First-principles data

crystal & symmetry & method & remark & total magnetic moment per atom [Bohr magnetons per atom] \\
\hline
NaHo₉Si₆O₂₆ & P3 & r2SCAN & 4f moments left out & 0.00 \\
Sr₃IrZn₃ & Cmcm & r²SCAN+rVV10 & - & 0.00 \\
NaLa₁₂Ag₃Ge₄S₂₈ & P3 & r²SCANh & - & 0.00 \\
Bi₈OsSb₃S₁₆Br₄ & C2/m & r²SCAN+rVV10 & - & 0.00 \\
Rb2Bi4Se7 & P21/m & r2SCAN & - & 0.00 \\
ZrCuSiAs & P4/nmm & revTPSS & - & 0.00 \\
MgZn₃S₄ & Pmn2₁ & r2SCAN & - & 0.00 \\
LiCrGeO₄ & P4₃22 & r²SCAN+U+rVV10 & - & 0.00 \\
Gd₆Zn₂₃ & Fm3̄m & PBEsol & - & 0.00 \\
2H-AgInO2 & P63/mmc & r²SCAN+rVV10 & - & 0.00 \\
Ba2MgAl7 & P-4m2 & r²SCAN+rVV10 & - & 0.00 \\
Ca3GeH2 & Cmcm & r2SCAN & - & 0.00 \\
Co₃Pd₅ & Cmmm & r²SCAN+rVV10 & - & 0.96 \\
Mg₄Te₃S & Pmm2 & r²SCAN+rVV10 & - & 0.00 \\
SbAsS3 & Pnma & r²SCAN+D4 & - & 0.00 \\
NbV3O8 & Cmmm & r²SCAN+U & - & 0.33 \\
YGaGe & P6₃/mmc & r2SCAN & - & 0.00 \\
InSbTe₄ & C2/m & r²SCAN+rVV10 & - & 0.00 \\
alpha-Ti & P6₃/mmc & r2SCAN & - & 0.00 \\
Lu₁₆Bi₁₅NbO₄₈ & P1 & r2SCAN & the magnetic order is undecided & 0.03 \\
Li₂Al₂SiO₆ & Cc & HSE06 & - & 0.00 \\
MgGa2Se4 & I-4 & r²SCAN+rVV10 & - & 0.00 \\
Sr₂PtN₂ & I4/mmm & r2SCAN & - & 0.00 \\
Cs2NiSb2 & Cmcm & r2SCAN & - & 0.00 \\